Simulation summary

- niobium disulfide, two-dimensional crystal, two layers, parallel, S over Nb: DFT-LDA DOS within ~0.2 eV of EF 0.822 states/eV per atom, binding energy per unit area between the two layers 0.277 J/m2
- tantalum disulfide, two-dimensional crystal, two layers, turned 180°, S over S: rSCAN DOS within ~0.2 eV of EF 0.724 states/eV per atom
- BrClPt, two-dimensional crystal, two layers, parallel, Br over Cl: r²SCAN+rVV10 DOS within ~0.2 eV of EF 1.996 states/eV per atom
- vanadium disulfide, two-dimensional crystal, two layers, parallel, S over a deeper S: DFT-LDA DOS within ~0.2 eV of EF 0.689 states/eV per atom
- NbSSe, two-dimensional crystal, two layers, parallel, Se over S: DFT (PBE) DOS within ~0.2 eV of EF 0.900 states/eV per atom